* ScTi2Ge2N6 [R-3m], spin-orbit: if heavy: phonons alone in r2SCAN, at 300 K phonon-limited resistivity at 300 K in r2SCAN, with any correction for spin-orbit coupling 62.90 μΩ cm, mean free path of electrons at 300 K in r2SCAN, with any correction for spin-orbit coupling 4.7 nm
* ordered Ba0.25Ca0.75Se [#166], temperature: 300, bands: hse06, carriers: holes, doping: 19: r2SCAN's bands fitted to HSE06's (with spin-orbit coupling) band gap of the bands used, in HSE06 with spin-orbit coupling 2.54 eV